Simulation summary

We ran HSE on Ir on Zn's site in wurtzite ZnO in P63mc (charge +1, spin 1, about Cs symmetry, nucleus: Ir with 5 O at 2.01 to 2.14 Å, part of the defect and with the most spin) and found that its net spin on the atom (in its Voronoi cell) is 1.420 electrons, its net s spin on the atom (in its PAW sphere) is 0.107 electrons, its net p spin on the atom (in its PAW sphere) is 0.022 electrons, its net d spin on the atom (in its PAW sphere) is 1.284 electrons and its net f spin on the atom (in its PAW sphere) is 0.001 electrons. When a defect pair of a S atom occupying an O lattice site and a P atom occupying a Si lattice site (S(O)–P(Si)) in alpha-quartz silica in P3_221 (charge 0, spin 1/2, about C1 symmetry, nucleus: P with 3 O at 1.59 to 1.63 Å and 1 S at 2.23 Å, part of the defect and with the most spin) is calculated with HSE (remark: this charge is never the stable one), the net spin on the atom (in its Voronoi cell) is 0.400 electrons, the net s spin on the atom (in its PAW sphere) is 0.122 electrons, the net p spin on the atom (in its PAW sphere) is 0.130 electrons and the net d spin on the atom (in its PAW sphere) is 0.032 electrons. We ran r²SCAN on HSE06 geometries on a Sc atom occupying a Hf lattice site (Sc(Hf)) in o-hafnia in Pca2_1 (charge 0, spin 1/2, about C1 symmetry, nucleus: O with 2 Hf at 2.02 to 2.11 Å and 1 Sc at 2.16 Å, 2.68 Å from the atom with the most spin) (remark: a lower, rearranged state exists; the electron may be partly the host's own) and found that its net spin on the atom (in its Voronoi cell) is 0.064 electrons. We ran HSE on Au on Si's site next to interstitial vanadium (V, which isn't a vacancy) in diamond cubic Si in Fd-3m (charge -1, spin 3/2, about C3v symmetry, nucleus: Si with 4 Si at 2.34 to 2.36 Å, 5.97 Å from the atom with the most spin, mean of 3 alike) (remark: sensitive to the k-mesh) and found that its net spin on the atom (in its Voronoi cell) is 0.010 electrons, its net s spin on the atom (in its PAW sphere) is 0.002 electrons and its net p spin on the atom (in its PAW sphere) is 0.003 electrons.